We ran PET-OMAD-S (machine-learned potential) on orthorhombic In3Al2N2P3 (#44) and found that its Hill-averaged shear modulus GH is 39.56 GPa, its polycrystalline Young's modulus (Hill) is 104.2 GPa, its VRH Poisson's ratio is 0.317, its HV (empirical estimate) is 5.974 GPa, its polycrystalline longitudinal elastic wave velocity vl is 5.684 km/s and its aggregate shear-wave velocity VS is 2.943 km/s. We ran HSE12s on a neutral S-on-Se antisite (site 2 of 9) in Ta4MoSSe9 (R3m) (45-atom cell) and found that its density of electronic states g(E) within roughly 0.4 eV on either side of the Fermi level is 0.461 states/eV per atom. When the (100) surface plane of tetragonal RbNaS (#129) (11.6 Å thick film) is calculated with hybrid DFT (HSE06), the E_vac − E_CBM is 1.5 eV. When the (001) surface plane of scheelite-type cesium pertechnetate (13.9 Å thick film) is calculated with hybrid DFT (HSE06), the calculated minimum vertical band gap is 5.278 eV. When a Lu dopant on an Ag site (LuAg) in cubic silver tetracyanoborate (#215) (1 out of 4) is calculated with DFT (PBEsol), the M_tot per cell is 2 μB. We ran HISS on a Hg dopant on an Au site (HgAu) (site 2 of 3) in orthorhombic Au5Cu6Zn (#71) (1 out of 15) and found that its density of electronic states g(E) within roughly 0.4 eV on either side of the Fermi level is 0.222 states/eV per atom. When hexagonal Ta4AuSiC2 (#187) is calculated with DFT (r2SCAN), the density of electronic states g(E) within roughly 0.2 eV on either side of the Fermi level is 0.381 states/eV per atom. When the (100) surface plane of orthorhombic BaPd5Ga2 (#71) (9.9 Å thick film) is calculated with SOGGA, the WF is 3.6 eV. We ran DFT (r2SCAN) on a vanadium dopant on a Ta site (13-fold site) in a sheet of Ta2S (12.5% V doping) and found that its separation of the outermost nuclei along the surface normal is 6.880 Å, its average of the 13 shortest interatomic distances from the doping site is 2.929 Å and its per-atom area change ΔA/A0 is -1.183 %. We ran r²SCAN+rVV10 on a two-dimensional crystal of hexagonal platinum ditelluride (#186) (layer number N = 1) and found that its ionization energy is 4.9 eV. When a Cd dopant on an In site (CdIn) (next to 4 Ga and 8 In) in tetragonal In6GaBi (#123) (1 out of 24) is calculated with DFT (PBEsol), the density of electronic states g(E) within roughly 0.4 eV on either side of the Fermi level is 0.427 states/eV per atom. When YScInAl (F-43m) is calculated with DFT (PBEsol), the atomic volume is 22 Å³ per atom.